Simulation summary

Ag(100) surface carrying 9.0 adsorbed fluorine atoms per nm², with no termination before adsorption, 1.33 nm² supercell by r²SCAN+rVV10 → mean Bader charge before the modification (surface Ag bonded to 3 F of the added atoms) -0.02 e, mean Bader charge after the modification (surface Ag bonded to 3 F of the added atoms) 0.47 e, mean length of the intact back bonds to Ag before the modification (surface Ag bonded to 3 F of the added atoms) 2.870 Å, mean length of the intact back bonds to Ag after the modification (surface Ag bonded to 3 F of the added atoms) 2.882 Å
initially bare In0.5Ga0.5As(110), after adsorbing 4.1 Cl per nm², 1.46 nm² cell by r²SCAN+rVV10 (remark: a rebuilt layer, which a real surface needn't reach; the alloy is an ordered stand-in) → mean Bader charge before the modification (surface Ga bonded to 1 Cl of the added atoms) 0.67 e, mean Bader charge after the modification (surface Ga bonded to 1 Cl of the added atoms) 0.86 e, mean length of the intact back bonds to As before the modification (surface Ga bonded to 1 Cl of the added atoms) 2.428 Å, mean length of the intact back bonds to As after the modification (surface Ga bonded to 1 Cl of the added atoms) 2.457 Å
initially bare tetragonal SrTiO3(001), TiO2-ended, after replacing 5.0 O per nm² by S, 1.21 nm² cell by r²SCAN+rVV10 (remark: a rebuilt layer, which a real surface needn't reach) → mean Bader charge before the modification (lifted surface Sr bonded to 4 S of the added atoms) 1.62 e, mean Bader charge after the modification (lifted surface Sr bonded to 4 S of the added atoms) 1.58 e, mean length of the intact back bonds to O before the modification (lifted surface Sr bonded to 4 S of the added atoms) 2.628 Å, mean length of the intact back bonds to O after the modification (lifted surface Sr bonded to 4 S of the added atoms) 2.991 Å
hydroxylated monoclinic ZrO2(001), with 7.5 bridging OH per nm², after adsorbing 5.6 HCl per nm², 1.07 nm² cell by r²SCAN+rVV10 (remark: a rebuilt layer, which a real surface needn't reach) → mean Bader charge before the modification (surface O bonded to 1 H of the added atoms) -1.27 e, mean Bader charge after the modification (surface O bonded to 1 H of the added atoms) -1.28 e, mean length of the intact back bonds to Zr before the modification (surface O bonded to 1 H of the added atoms) 2.090 Å, mean length of the intact back bonds to Zr after the modification (surface O bonded to 1 H of the added atoms) 2.241 Å
O-covered buckled-dimer Si₀.₅Ge₀.₅(100)-p(2×2) (3.3 O per nm², starting from the bare surface), 1.23 nm² supercell by r²SCAN+rVV10 (remark: a rebuilt layer, which a real surface needn't reach; one random arrangement of the alloy) → mean Bader charge before the modification (surface Si bonded to 1 O of the added atoms) 0.15 e, mean Bader charge after the modification (surface Si bonded to 1 O of the added atoms) 0.92 e, mean length of the intact back bonds to Ge, Si before the modification (surface Si bonded to 1 O of the added atoms) 2.400 Å, mean length of the intact back bonds to Ge, Si after the modification (surface Si bonded to 1 O of the added atoms) 2.382 Å
Ir(100) surface carrying 20.4 adsorbed fluorine atoms per nm², with no termination before adsorption, 1.18 nm² supercell by r²SCAN+rVV10 (remark: a rebuilt layer, which a real surface needn't reach) → mean Bader charge before the modification (lifted surface Ir bonded to 6 F of the added atoms) -0.06 e, mean Bader charge after the modification (lifted surface Ir bonded to 6 F of the added atoms) 2.46 e
GaN(0001), with OH on three in four of the top Ga atoms and H2O on the rest, after adsorbing 5.7 HF per nm², 1.05 nm² cell by r²SCAN+rVV10 (remark: a rebuilt layer, which a real surface needn't reach; the polar slab has an unscreened field; the starting surface has a lower form) → mean Bader charge before the modification (lifted surface N bonded to 3 H of the added atoms) -1.66 e, mean Bader charge after the modification (lifted surface N bonded to 3 H of the added atoms) -1.14 e, mean length of the intact back bonds to Ga before the modification (lifted surface N bonded to 3 H of the added atoms) 1.945 Å, mean length of the intact back bonds to Ga after the modification (lifted surface N bonded to 3 H of the added atoms) 2.048 Å